## C (space group Fd-3m), Mo on C's site, charge +1, spin 1/2, about C2v symmetry, nucleus: C with 3 C at 1.50 to 1.54 Å and 1 Mo at 1.86 Å, 1.86 Å from the atom with the most spin, mean of 2 alike
HSE06 results
isotropic ¹³C hyperfine coupling a: -13.6 MHz
axial ¹³C hyperfine coupling b (A∥ = a + 2b): -0.97 MHz
net spin on the atom (in its Voronoi cell): 0.013 electrons
net s spin on the atom (in its PAW sphere): -0.002 electrons
net p spin on the atom (in its PAW sphere): -0.013 electrons

## 4H-SiC (space group P63mc, #186), Be replacing Si complexed with Mg replacing Si, 4H polytype, charge 0, spin 1, on the hexagonal site of Si and the hexagonal site of Si, about C1 symmetry, nucleus: C with 1 Be at 1.79 Å, 2 Si at 1.85 to 1.86 Å and 1 Mg at 2.14 Å, 3.58 Å from the atom with the most spin
HSE06 results
remark: may be spin-contaminated
isotropic ¹³C hyperfine coupling a: 6.52 MHz
axial ¹³C hyperfine coupling b (A∥ = a + 2b): 15.9 MHz
net spin on the atom (in its Voronoi cell): 0.345 electrons
net s spin on the atom (in its PAW sphere): 0.008 electrons
net p spin on the atom (in its PAW sphere): 0.182 electrons